Calculations on Mg4Te3Se (Pm-3m) with DFT-LDA (remark: doubtful: it includes the strain energy of another functional's geometry) yield a mixing energy relative to MgSe and MgTe in the Fm3̄m structure of 38.03 meV per atom.